Calculated properties

Q: What does RPBE//r2SCAN+rVV10 give for the reaction Ti(NMe2)4 → Ti(NMe2)3* + NMe2* (dissociative adsorption) on clean Ge(100)-p(2×2) with buckled dimers (A = 1.28 nm² per surface cell) (remark: not checked against measurements; a more strongly bound state lies off this path)?
A: The energy of adsorption before reaction, with negative values for bound states is 0.54 eV.

Q: What does HSE06-D3(BJ)//r2SCAN+rVV10 give for the reaction PH3(g) → PH2* + H* (dissociative adsorption; PH2 goes to the Ga atom and H to the N atom) at two bonded surface atoms (bare Ga and bare N) on clean GaAs(110) (1.35 nm² cell) (remark: not checked against measurements)?
A: The energy of adsorption before reaction, with negative values for bound states is -0.95 eV, the reaction energy ΔE, separated reactants → product is -1.80 eV and the reaction energy at the most stable site found, from separated reactants to product is -2.19 eV.

Task: estimate the r2SCAN+rVV10 result for the etch step PF3(g) → F (on 1 Ga) + PF2 (on 1 As) (PF3 breaking its P-F bond) on adsorbate-free GaAs(110) (simulation cell of 1.35 nm²) (remark: not checked against measurements).
Answer: energy change on adsorption of the intact reactant (negative if bound) -0.54 eV and ΔE (separated reactants → product) -0.15 eV

Q: What does HSE06-D3(BJ)//r2SCAN+rVV10 with a ωB97M-V cluster correction give for the reaction H(g) + CH3* → CH4(g) (abstraction by a radical) at a surface Si atom on 4H-SiC (11-20) surface with the remaining sites H-covered (neighbouring C capped by H, 1.07 nm² simulation cell) (remark: not checked against measurements)?
A: The energy of adsorption before reaction, with negative values for bound states is 0.03 eV, the E(separated products) − E(separated reactants) is -0.78 eV, the reaction energy to the adsorbed product state, referenced to the separated reactants, before desorption is -0.92 eV and the desorption energy of the gas-phase product is 0.14 eV.

Task: estimate the rev-vdW-DF2//r2SCAN+rVV10 result for the ligand transfer F* + HI → I* + HF, which hands I to the added Zr atom (originally bonded to 6 F) on β-ZrF<sub>4</sub>(100) bearing one additional ZrF<sub>4</sub> unit (surface area of 1.54 nm² per cell) (remark: not checked against measurements).
Answer: energy of adsorption before the reaction step (negative if bound) -0.25 eV, energy of reaction between the separated reactants and the separated products 0.45 eV, reaction energy to the adsorbed products, referenced to the separated reactants, excluding desorption -0.02 eV and desorption energy of the volatile product 0.47 eV

Q: What does RPBE//r2SCAN+rVV10 give for the reaction O-SbBr2* + H2O → O-SbBr(OH)* + HBr (co-reactant's ligand exchange; following O-H* + SbBr3 → O-SbBr2* + HBr; the grafted Sb is bonded to one O of the surface) on α-cristobalite SiO<sub>2</sub>(101) with 4.9 Q3 silanols (single Si-OH) per nm² (A = 1.63 nm² per surface cell) (remark: not checked against measurements)?
A: The energy of adsorption before reaction, with negative values for bound states is -0.23 eV, the E(separated products) − E(separated reactants) is 0.51 eV, the reaction energy to the adsorbed product state, referenced to the separated reactants, before desorption is 0.49 eV and the desorption energy of the gas-phase product is 0.02 eV.

Task: estimate the ωB97M-V//r2SCAN+rVV10 with a CCSD(T) cluster correction result for the reaction Si2H6(g) + H* → Si2H5* + H2(g) (exchange with a surface group; the molecule's Si atom gives one of its own H atoms to the leaving group, and takes the surface's) at a surface Sn atom next to Ge on H-covered Ge(001)-2×1 (A = 2.56 nm² per surface cell) (remark: not checked against measurements).
Answer: energy of adsorption before reaction, with negative values for bound states -0.46 eV, E(separated products) − E(separated reactants) -0.58 eV, reaction energy to the adsorbed product state, referenced to the separated reactants, before desorption -0.65 eV and desorption energy of the gas-phase product 0.07 eV

Q: What does HSE06-D3(BJ)//r2SCAN+rVV10 with a ωB97M-V cluster correction give for the reaction Si-H* + SiH2(NMe2)2 → Si-SiH2(NMe2)* + HNMe2 (ligand exchange on a hydrogen-ended surface) on Si(100)-(2×1):H (one H per dimer atom) (in-plane supercell area of 1.18 nm²) (remark: not checked against measurements)?
A: The energy change on reactant adsorption (adsorbed minus separated) is -0.63 eV and the net energy change from isolated reactants to isolated products is 0.24 eV.

Q: What does rev-vdW-DF2//r2SCAN+rVV10 give for the reaction Ga(C2H5)3(g) → Ga(C2H5)2* + C2H5* (dissociative adsorption; Ga(C2H5)2 goes to the P atom and C2H5 to the In atom) at two bonded surface atoms (bare In and bare P) on bare InP(111)A(2×2) slab (A = 1.80 nm² per surface cell) (remark: not checked against measurements)?
A: The energy of adsorption before reaction, with negative values for bound states is -0.80 eV and the reaction energy ΔE, separated reactants → product is -1.31 eV.

Q: What does rev-vdW-DF2//r2SCAN+rVV10 give for the reaction O-Ta(NtBu)(NEt2)2* + H2O → O-Ta(NtBu)(NEt2)(OH)* + HNEt2 (co-reactant's ligand exchange; following O-H* + Ta(NtBu)(NEt2)3 → O-Ta(NtBu)(NEt2)2* + HNEt2; the grafted Ta is bonded to one O of the surface) on amorphous Ta2O5 with 4.7 OH per nm² (1.27 nm² cell) (remark: not checked against measurements; one patch of a glass that a learned potential made; the starting surface has a lower form)?
A: The energy of adsorption before reaction, with negative values for bound states is -0.69 eV, the E(separated products) − E(separated reactants) is -0.38 eV, the reaction energy to the adsorbed product state, referenced to the separated reactants, before desorption is -1.11 eV and the desorption energy of the gas-phase product is 0.73 eV.

Task: estimate the rev-vdW-DF2//r2SCAN+rVV10 result for the reaction WCl5 → WCl4* + Cl* (dissociative adsorption) on bare Ta(110) (1.23 nm² cell) (remark: not checked against measurements).
Answer: energy of adsorption before reaction, with negative values for bound states -6.91 eV and reaction energy at the most stable site found, from separated reactants to product -7.65 eV

Q: What does HSE06-D3(BJ)//r2SCAN+rVV10 give for the etch step *Sn + *OH + HF(g) → *Sn-F + H2O(g) (HF turning OH into H2O) on hydroxylated rutile SnO2(110), with 4.7 terminal OH and 4.7 bridging OH per nm² (1.29 nm² cell) (remark: not checked against measurements; sensitive to the slab's thickness)?
A: The energy change on adsorption of the intact reactant (negative if bound) is -0.70 eV, the net energy change from isolated reactants to isolated products is -0.17 eV and the energy of reaction for the most favourable site examined, with reactants and products at infinite separation is -0.17 eV.

Q: What does HSE06-D3(BJ)//r2SCAN+rVV10 give for the reaction O-H* + AlCl3 → O-AlCl2* + HCl (first ligand exchange) on monoclinic ZrO<sub>2</sub>(-111) hydroxylated to 2.3 terminal OH/nm² and 2.3 bridging OH/nm², with 2.3 H<sub>2</sub>O/nm² (in-plane supercell area of 1.33 nm²) (remark: not checked against measurements; includes a rearrangement of the surface)?
A: The energy change on reactant adsorption (adsorbed minus separated) is -3.70 eV.

Q: What does rev-vdW-DF2//r2SCAN+rVV10 give for the etch step CH2F2(g) → CH2F (on 1 As) + F (on 1 Ga) (CH2F2 breaking its C-F bond) on adsorbate-free In<sub>0.5</sub>Ga<sub>0.5</sub>As(110) (simulation cell of 1.46 nm²) (remark: not checked against measurements; the alloy is an ordered stand-in)?
A: The energy change on adsorption of the intact reactant (negative if bound) is -0.30 eV and the ΔE (separated reactants → product) is -0.88 eV.

Task: estimate the HSE06-D3(BJ)//r2SCAN+rVV10 result for the reaction O-H* + GeI4 → O-GeI3* + HI (first ligand exchange) on hydroxylated m-HfO<sub>2</sub>(-111) (2.3 terminal OH nm⁻², 2.3 bridging OH nm⁻²) (in-plane supercell area of 1.31 nm²) (remark: not checked against measurements).
Answer: energy change on reactant adsorption (adsorbed minus separated) -1.43 eV, net energy change from isolated reactants to isolated products -0.63 eV, energy of reaction ΔE<sub>r</sub> at the most favourable site studied (reactants and products both separated) -0.87 eV, ΔE<sub>rxn</sub> from separated reactants to products still adsorbed on the surface -1.40 eV and E<sub>des</sub> of the gas-phase product 0.78 eV

Q: What does r2SCAN+rVV10 give for the reaction H2O → OH* + H* (dissociative adsorption) on uncovered Ag(111) surface (A = 1.15 nm² per surface cell) (remark: not checked against measurements)?
A: The energy of adsorption before reaction, with negative values for bound states is -0.35 eV, the reaction energy ΔE, separated reactants → product is 0.82 eV and the reaction energy at the most stable site found, from separated reactants to product is 0.35 eV.

Task: estimate the HSE06-D3(BJ)//r2SCAN+rVV10 result for the reaction AsH2C(CH3)3(g) → AsHC(CH3)3* + H* (dissociative adsorption; AsHC(CH3)3 goes to the Al atom and H to the Sb atom) at two bonded surface atoms (bare Al and bare Sb) on clean AlSb(110) (1.61 nm² cell) (remark: not checked against measurements).
Answer: energy of adsorption before reaction, with negative values for bound states -1.42 eV and reaction energy ΔE, separated reactants → product -0.83 eV

Task: estimate the r2SCAN+rVV10 result for the ligand transfer Cl* + Zn(C2H5)2 → C2H5* + ZnCl(C2H5), which hands C2H5 to a top Mg atom (originally bonded to 5 Cl) on (10-14)-oriented MgCl<sub>2</sub> surface (surface area of 1.56 nm² per cell) (remark: not checked against measurements).
Answer: energy of adsorption before the reaction step (negative if bound) -0.74 eV, reaction energy to the adsorbed products, referenced to the separated reactants, excluding desorption 0.54 eV and reaction energy with the surface in its lowest-energy configuration found, separated reactants to separated products 1.05 eV

Q: What does r2SCAN+rVV10 give for the ligand transfer F* + Ga(NMe2)3 → NMe2* + GaF(NMe2)2, which hands NMe2 to a top Li atom (originally bonded to 5 F) on (100)-oriented LiF surface (surface area of 1.18 nm² per cell) (remark: not checked against measurements)?
A: The energy of adsorption before the reaction step (negative if bound) is -1.11 eV and the reaction energy with the surface in its lowest-energy configuration found, separated reactants to separated products is 2.25 eV.

Q: What does RPBE//r2SCAN+rVV10 give for the ligand transfer F* + SiCl4 → Cl* + SiFCl3, which hands Cl to a top Al atom (originally bonded to 2 O and 2 F; already with 1 Cl in place of as many F) on fluorinated α-Al<sub>2</sub>O<sub>3</sub>(0001), θ(F) = 10.2 nm⁻² (surface area of 1.37 nm² per cell) (remark: not checked against measurements; the starting surface has a lower form)?
A: The energy of adsorption before the reaction step (negative if bound) is 0.43 eV, the reaction energy to the adsorbed products, referenced to the separated reactants, excluding desorption is 1.49 eV and the reaction energy with the surface in its lowest-energy configuration found, separated reactants to separated products is 0.98 eV.

Q: What does RPBE//r2SCAN+rVV10 give for the etch step (*GeH)(*Si)2SiH + Cl2(g) → (*GeH)(*Si)SiHCl + *SiCl (Cl2 breaking the Si-Si back bond) on (2×1)-reconstructed Si<sub>0.5</sub>Ge<sub>0.5</sub>(100) surface with each dimer atom terminated by one hydrogen atom (initial coordination shell of Si: H at 1.49 Å, two Si at 2.35 and 2.36 Å, Ge at 2.46 Å, rupture of the 2.36 Å bond, supercell area 1.22 nm²) (remark: not checked against measurements; one random arrangement of the alloy)?
A: The energy change on adsorption of the intact reactant (negative if bound) is 0.07 eV and the ΔE (separated reactants → product) is -1.37 eV.

Q: What does rev-vdW-DF2//r2SCAN+rVV10 give for the reaction ZrCl4 → ZrCl3* + Cl* (dissociative adsorption) on unpassivated a-InGaZnO<sub>4</sub> surface (in-plane supercell area of 1.16 nm²) (remark: not checked against measurements; one patch of a glass that a learned potential made)?
A: The energy change on reactant adsorption (adsorbed minus separated) is -3.23 eV, the product energy relative to the isolated reactants is -2.89 eV and the reaction energy from the separated reactants to the product, at the best site found is -3.30 eV.

Task: estimate the HSE06-D3(BJ)//r2SCAN+rVV10 result for the ligand transfer F* + SiBr4 → Br* + SiFBr3, which hands Br to a top Hf atom (originally bonded to 6 F) on (100)-oriented HfF<sub>4</sub> surface (surface area of 1.52 nm² per cell) (remark: not checked against measurements).
Answer: energy of adsorption before the reaction step (negative if bound) -0.63 eV, reaction energy to the adsorbed products, referenced to the separated reactants, excluding desorption -0.72 eV and reaction energy with the surface in its lowest-energy configuration found, separated reactants to separated products -0.28 eV

Q: What does RPBE//r2SCAN+rVV10 give for the reaction SiH4(g) → SiH3* + H* (dissociative adsorption; SiH3 goes to the N rest atom and H to the In adatom) at an adatom and the nearest rest atom (bare In and bare N) on clean InN(000-1)-(2×2) with In adatoms (A = 1.30 nm² per surface cell) (remark: not checked against measurements)?
A: The energy of adsorption before reaction, with negative values for bound states is 0.07 eV and the reaction energy ΔE, separated reactants → product is -2.29 eV.

Q: What does rev-vdW-DF2//r2SCAN+rVV10 give for the reaction Zn(C2H5)2(g) → ZnC2H5* + C2H5* (dissociative adsorption; ZnC2H5 goes to the As atom and C2H5 to the In atom) at two bonded surface atoms (bare In and bare As) on adsorbate-free InAs(110) (A = 1.57 nm² per surface cell) (remark: not checked against measurements)?
A: The energy of adsorption before reaction, with negative values for bound states is -0.68 eV and the reaction energy ΔE, separated reactants → product is -0.97 eV.

Q: What does rev-vdW-DF2//r2SCAN+rVV10 give for the reaction N-Ta(NMe2)4* + N2H4 → N-Ta(NMe2)3(NHNH2)* + HNMe2 (co-reactant's ligand exchange; following N-H* + Ta(NMe2)5 → N-Ta(NMe2)4* + HNMe2; the grafted Ta is bonded to one NH of the surface) on β-Si3N4(0001) with 6.0 NH2 and 6.0 NH per nm² (1.50 nm² cell) (remark: not checked against measurements)?
A: The energy change on reactant adsorption (adsorbed minus separated) is -0.50 eV, the net energy change from isolated reactants to isolated products is 0.42 eV, the energy of reaction ΔE<sub>r</sub> at the most favourable site studied (reactants and products both separated) is -0.39 eV, the ΔE<sub>rxn</sub> from separated reactants to products still adsorbed on the surface is 0.34 eV and the E<sub>des</sub> of the gas-phase product is 0.08 eV.

Q: What does RPBE//r2SCAN+rVV10 give for the ligand transfer O* + TaF5 → O-TaF4* + F*, which hands F to a top Mg atom (originally bonded to 5 O) on bare MgO(100) (1.41 nm² cell) (remark: not checked against measurements)?
A: The energy of adsorption before the reaction step (negative if bound) is -1.68 eV and the ΔE<sub>rxn</sub> (separated reactants → product) is 0.45 eV.

Q: What does rev-vdW-DF2//r2SCAN+rVV10 give for the reaction InMe3 → InMe2* + Me* (dissociative adsorption) on uncovered Al(111) surface (A = 1.10 nm² per surface cell) (remark: not checked against measurements)?
A: The energy of adsorption before reaction, with negative values for bound states is -0.71 eV and the reaction energy ΔE, separated reactants → product is -1.13 eV.

Task: estimate the r2SCAN+rVV10 result for the etch step CCl4(g) → CCl3 (on 2 Ti) + Cl (on 1 Ti), where the CCl3 is held only through its Cl, with no bond from its C to the surface (CCl4 breaking its C-Cl bond) on tetragonal SrTiO<sub>3</sub>(001) (clean, TiO<sub>2</sub>-terminated) (surface area of 1.21 nm² per cell) (remark: not checked against measurements).
Answer: energy of adsorption before the reaction step (negative if bound) -0.70 eV, ΔE<sub>rxn</sub> (separated reactants → product) 0.24 eV and ΔE of the same dissociation (separated reactants → most stable product found, not necessarily bonded as written) -2.80 eV

Q: What does rev-vdW-DF2//r2SCAN+rVV10 give for the reaction N-TiCl3* + N2H4 → N-TiCl2(NHNH2)* + HCl (co-reactant's ligand exchange; following N-H* + TiCl4 → N-TiCl3* + HCl; the grafted Ti is bonded to one N and two NH of the surface) on TiN(111), with a full layer of NH in the places of the next N (0.93 nm² cell) (remark: not checked against measurements)?
A: The energy of adsorption before reaction, with negative values for bound states is -0.96 eV, the E(separated products) − E(separated reactants) is 0.91 eV, the energy of reaction from isolated reactants to isolated products, at the best site identified is 0.51 eV, the reaction energy to the adsorbed product state, referenced to the separated reactants, before desorption is 0.56 eV and the desorption energy of the gas-phase product is 0.34 eV.

Task: estimate the RPBE//r2SCAN+rVV10 result for the etch step CF4(g) → CF3 (on 2 Ru) + F (on 1 Al and 1 Ru) (CF4 breaking its C-F bond) on adsorbate-free RuAl(110) (surface area of 1.00 nm² per cell) (remark: not checked against measurements; its electronic state is in doubt; r2SCAN+rVV10's magnetism here may be an artefact).
Answer: energy of adsorption before the reaction step (negative if bound) 0.15 eV and ΔE<sub>rxn</sub> (separated reactants → product) -0.31 eV

Q: What does ωB97M-V//r2SCAN+rVV10 give for the ligand transfer F* + TiCl4 → Cl* + TiFCl3, which hands Cl to a top La atom (originally bonded to 9 F; already with 2 Cl in place of as many F) on LaF3(0001) (1.33 nm² cell) (remark: not checked against measurements)?
A: The energy of adsorption before the reaction step (negative if bound) is -1.30 eV.